PBE predicts that the rhombohedral C2 Nb1 Ta1 (010) surface [R-3m] (4.7 Å thick) (remark: doubtful: it includes the strain energy of another functional's geometry) has a surface energy of 3.38 J m⁻². TPSS predicts that a (0001) slab of low quartz (silicon dioxide) (5.5 Å thick) (remark: doubtful: it includes the strain energy of another functional's geometry) has a surface energy of 2.38 J m⁻². As measured, SiO2 (quartz, P3121) has a mean surface energy of 0.78 J/m² (powder). r2SCAN predicts that the trigonal Co1 Ni2 (0001) surface [P-3m1] (18.0 Å thick) (remark: doubtful: it includes the strain energy of another functional's geometry) has a surface energy of 1.94 J m⁻². PET-OMAD-S (machine-learned potential) predicts that the tetragonal Ag2 Na1 S4 Sb1 (100) surface [I-42m] (15.2 Å thick) has a surface energy of 0.31 J m⁻². PBE predicts that the rhombohedral Al1 Cu1 (10-11) surface [R-3m] (9.6 Å thick) has a surface energy of 0.93 J m⁻². PBE gives the tetragonal N2 Sc1 Y1 (110) surface [P4/mmm] (14.1 Å thick) (remark: doubtful: it includes the strain energy of another functional's geometry) a surface energy of 0.85 J m⁻². PBEsol predicts that the (111) surface of L12 PtNi3 [Pm-3m] (4.2 Å film) (remark: doubtful: it includes the strain energy of another functional's geometry) has a surface energy of 2.15 J m⁻². PBEsol gives the orthorhombic Pb1 S1 Sn1 Te1 (100) surface [Pmmn] (6.5 Å thick) a surface energy of 0.53 J m⁻². PBE gives the zinc-blende aluminium phosphide (110) surface (7.7 Å thick) (remark: doubtful: it includes the strain energy of another functional's geometry) a surface energy of 0.89 J m⁻². PBEsol predicts that the trigonal Al1 Ga1 N1 P1 (11-20) surface [P3m1] (7.0 Å thick) has a surface energy of 0.46 J m⁻². PBE gives the (100) surface of RhGe [Pnma] (11.3 Å film) (remark: doubtful: it includes the strain energy of another functional's geometry) a surface energy of 1.94 J m⁻². PW91 gives the trigonal Ga1 N3 Sc2 (10-10) surface [P-3m1] (5.5 Å thick) (remark: doubtful: it includes the strain energy of another functional's geometry) a surface energy of 1.85 J m⁻².